Calculated properties

| Crystal | System | Method | Remark | ¹⁷O quadrupole coupling constant (C_Q) [MHz] | ηQ |
|---|---|---|---|---|---|
| low-density non-crystalline InGaZnO4 (mass density 4.75 g/cm³) | O atom (neighbours Ga at 1.83 Å (which has 4 O), In at 2.08 Å (5 O), Zn at 2.29 Å (5 O); 3.76 Å from the defect) at an O vacancy holding one H (charge -1; as H on metal; the missing O was bonded to 3 In; nearest metals In at 2.0 Å, In at 2.6 Å, In at 2.9 Å, Zn at 3.1 Å and In at 3.6 Å) | HSE06 on r²SCAN geometries | such values missed their lab check; a learned potential made the glass; metals trap two of the electrons, and in HSE06 such forms are almost never as stable as charge +1; the sign means little, as η is near 1 | -4.61 | 0.95 |